DFT results

Formula & Space group & System & expt. & Theory & Remark & Result \\
\hline
Au2H2PCl & Pm & - & - & PBE+D3(BJ) & - & CBM effective mass 0.24 m₀ \\
Ti4In2CN & P-3m1 & -3% uniaxial strain along [11-20] & - & DFT (PBEsol) & - & V/N 14 Å3/atom \\
Pd$_6$Ge$_2$Si & #189 & - & - & DFT (PBEsol) & - & density of electronic states g(E) within roughly 0.2 eV on either side of the Fermi level 0.257 states/eV per atom \\
cubic Mn$_3$Ga & #225 & - & Mn3Ga (cubic D0_3, Fm-3m): saturation moment per atom 0.133 μB (film, 300 K, on V-buffered MgO, possible atomic disorder) & DFT (PBE) & - & net magnetic moment μ 0.0 μB per atom \\
B1 barium monoselenide & - & - & smallest direct gap 3.66 eV (NaCl type, single crystal, 2 K, direct gap at X point) & LAK & - & theoretical smallest direct gap 2.711 eV \\
Cr$_4$C$_3$N & #221 & using the Nb$_4$C$_3$N cell parameters & - & PET-OMat-S (machine-learned potential) & - & bulk elastic modulus 120 GPa \\
In8N5P3 & P3m1 & +3% biaxial strain in the (0001) plane & - & WC & - & theoretical band-gap energy 0.0 eV \\
SbBN2 & Amm2 & - & - & vdW-DF-C09 & - & hole effective mass (harmonic mean over directions) 1.577 m₀ \\
BeZn$_2$S$_2$Se & #44 & - & - & DFT (PBEsol) & - & frequency of the lowest Γ-point optical mode (negative values denote imaginary frequencies) 83.24 cm⁻¹; direction-averaged optical dielectric constant 6.175; orientationally averaged refractive index in the long-wavelength limit 2.485 \\
platinum dialuminide & #225 & using the PtIn$_2$ cell parameters & - & PET-OMat-S (machine-learned potential) & - & speed of sound (longitudinal, polycrystalline) 3.245 km/s; S-wave velocity of the polycrystalline material 2.142 km/s; Debye temperature (elastic) 247.1 K \\
Nb$_3$AsP$_2$ & #8 & - & - & PET-MAD-S 1.6 (machine-learned potential) & without LO-TO splitting & top zone-centre optical mode 376 cm⁻¹ \\
tetragonal platinous sulfide & - & (001) biaxial strain, ε = -0.75% & - & GFN1-xTB (tight binding) & doubtful: it relaxed to a cell whose proportions differ from the given one's by over 8% & strain energy per atom 0.562 meV per atom; average in-plane normal stress (+ tensile, − compressive) -0.647 GPa \\
AlB$_3$N$_4$ & #44 & P = 4 GPa & - & DFT (r2SCAN) & doubtful & hole effective mass (harmonic mean over directions) 1.130 m₀ \\
rocksalt zirconium(III) nitride & #225 & uniaxial [001] strain of -2.4%, laterally clamped & - & DFT (PBE) & - & mean nearest-neighbor separation 2.242 angstrom; distance from nitrogen to the closest atom in its first coordination shell 2.242 angstrom; largest N–ligand distance in the first coordination shell 2.297 angstrom \\
cubic zirconium(IV) oxide & #225 & - & ZrO2 (phase not stated): formation enthalpy -1080 kJ/mol (298 K) & DFT (PBE) & - & formation enthalpy -3.4 eV/atom \\
Heusler MnFe$_2$Al & #225 & +1.6% [110] uniaxial strain & - & DFT (PBEsol) & not the ground state; doubtful & density of electronic states g(E) within roughly 0.2 eV on either side of the Fermi level 0.464 states/eV per atom; spin polarization around the Fermi energy 82.27 % \\